Calculated properties

Task: estimate the r2SCAN on r2SCAN+rVV10 geometries result for a surface O atom (bonded to H and Al, and to Ta of the adsorbate; donating an H bond to O; 0.8 Å above the adsorbate-free surface's top heavy atom) beside intact adsorbed TaCl5 on hydroxyl-covered (0001) face of alpha-Al2O3 bearing 15.3 bridged OH groups per square nanometre (coverage 0.73 per nm²) (remark: a bond of the surface opens).
Answer: O Bader charge (ground state) -1.34 e and final-state Bader charge of O, including the core-hole charge -0.86 e

Task: estimate the DFT (r2SCAN) result for the hafnium–oxygen complex (Hf_{Si}–O_{i}) in low quartz (SiO2) (charge 0, C1 symmetry).
Answer: O-O bond distance at the defect site 1.522 Å and total magnetic moment (spin contribution) 0 μB

Q: What does r2SCAN+rVV10 give for a free-standing (111) slab of monoclinic (P21/c) ZrO2 with 5 cation layers (with 6 H2O taken up on each face per 49 Å² cell) (remark: not checked against measurements; some molecules are loosely bound and turn easily; sensitive to the arrangement of H; the k-mesh can miss a band edge)?
A: The electron affinity measured from the bulk E_C to the mean of the two surface vacuum levels is 2.04 eV.

Task: estimate the transition-state theory on RPBE//r2SCAN+rVV10 result for the reaction SiH3* → SiH2* + H* (decomposition of an adsorbed fragment; the group's H moves to a surface Si atom that is three or more bonds from its site, and its Si atom bonds to a surface Si atom that is two bonds from its site) at the two atoms of one dimer (Si-SiH3 and Si-H) on otherwise bare Si(001)-2×1 with one P atom in the nearest like top site that isn't bonded to the site (2.36 nm² cell) (remark: r2SCAN+rVV10 missed its lab check on barriers; a bare dimer is flat rather than buckled in some state).
Answer: common logarithm of the reaction rate constant over the barrier (s⁻¹) at T = 400 °C 2.9, common logarithm of the reaction rate constant over the barrier (s⁻¹) at T = 600 °C 5.1, common logarithm of the reaction rate constant over the barrier (s⁻¹) at T = 800 °C 6.5 and common logarithm of the reaction rate constant over the barrier (s⁻¹) at T = 1000 °C 7.5

Q: What does DFT (r2SCAN) give for La-substituted ZrO2 in the tetragonal P42/nmc structure (6.25% of cation sites, filled layer by layer in adjacent planes normal to the polar phase's c axis) with charge-balancing vacancies on 1.56% of the O sublattice (stress-free, Zr30La2O63 cell) (remark: not checked against measurements)?
A: The short lattice constant of the pseudocubic cell is 5.130 Å, the length of the middle pseudocubic axis is 5.133 Å and the longest pseudocubic axis is 5.233 Å.

Task: estimate the RPBE//rev-vdW-DF2 result for the elementary step SiI(CH3)2* + * → SiICH3* + CH3* on Cu(111) (remark: not checked against measurements; an adsorbate has partly split).
Answer: reaction energy at infinite separation of the adsorbed species 2.98 eV

Q: What does harmonic transition-state theory on RPBE//rev-vdW-DF2 give for the reaction AlHCl* → AlH* + Cl* on Mo(110) (remark: further bonds break past the saddle)?
A: The base-10 logarithm of the forward reaction rate constant in s⁻¹ at 200 °C is 4.9, the base-10 logarithm of the forward reaction rate constant in s⁻¹ at 300 °C is 6.1, the base-10 logarithm of the forward reaction rate constant in s⁻¹ at 400 °C is 7.0 and the log10 of the reverse rate constant in s⁻¹ at 300 °C, per site at unit coverages is 8.9.

Task: estimate the DFT-PBEsol result for the band of the skeletal bend at Ge bonded to three Ge and N (mixed with the torsion of CH3 bonded to N; motion of the slab's own bonds; one mode per cell) at the reacting site after the step Ge-H* + SiMe3(NMe2) → Ge-NMe2* + SiHMe3 on 2×1-reconstructed (100) face of germanium with one hydrogen atom chemisorbed on every dimer atom (1.3 nm² cell) (remark: the product may have lower forms).
Answer: harmonic frequency 288 cm^-1

Task: estimate the r2SCAN+rVV10 result for the reaction O-H* + MoO2Cl2 → O-MoOCl2(OH)* on amorphous WO3 with 4.1 OH per nm² (a model of tungsten's native oxide) (1.46 nm² cell) (remark: one patch of a glass that a learned potential made).
Answer: net Bader charge of the reacting H atom at the TS 0.66 e and net Bader charge of the reacting Mo atom at the TS 2.59 e

Q: What does RPBE give for Pd3/W(110) (lowest form found, unreacted with the surface) (remark: the same calculation in r2SCAN+rVV10 missed its lab check)?
A: The −E_form per atom of the adsorbed cluster, relative to isolated adatoms (positive = stable) is 0.02 eV, the energy required to detach a single atom from the cluster onto the bare surface as an isolated adatom is 0.06 eV and the average binding energy per atom of the supported cluster, free-atom reference (positive = bound) is 4.00 eV.

Q: What does HSE06 ΔSCF give for a Si atom (bonded to 4 O at 1.61 to 1.62 Å; 5.9 Å into the amorphous SiO2 from the interface) in a stack of SiO2 on Si0.75Ge0.25(001) strained to Si (remark: atoms' shifts narrowly missed their lab check; one small model of the interface; the alloy is an ordered stand-in; the frozen core made Si's shifts 12% too large in test molecules; includes this model's interface dipole)?
A: The ΔBE(Si 2p) vs. the Si0.75Ge0.25 interior mean is 4.16 eV.

Q: What does HSE06 on r2SCAN geometries give for an In atom (bonded to 6 O at 2.02 to 2.57 Å) in low-density amorphous structure of InGaZnO4 at 4.75 grams per cubic centimetre (defect-free, quenched sample 3) (remark: such values missed their lab check, which had only other elements; a learned potential made the glass)?
A: The C_Q(¹¹⁵In) is -239 MHz.